* 4H-SiC, vanadium at the silicon position next to a native carbon interstitial, 4H polytype, charge 0, spin 1/2, on the quasi-cubic site of Si, about Cs symmetry, nucleus: Si with 4 C at 1.86 to 1.90 Å, 2.96 Å from the atom with the most spin, mean of 2 alike: PBEsol on HSE06 geometries (remark: the isotropic part lacks core polarization) ²⁹Si isotropic hf coupling (A_xx + A_yy + A_zz)/3 -29.6 MHz, anisotropic ²⁹Si hyperfine constant b (A∥ = a + 2b) -2.04 MHz